Computed values

| formula | space group | case | functional | calculated maximum gap around the Fermi energy [eV] | calculated HOMO-LUMO energy gap ΔE_HL [eV] | experiment |
|---|---|---|---|---|---|---|
| AlN | R3m | As substituting for N (site 2 of 5), 1 in 35 | SCAN | 3.485 | 3.485 | undoped AlN (P63mc): band gap 6.02 eV |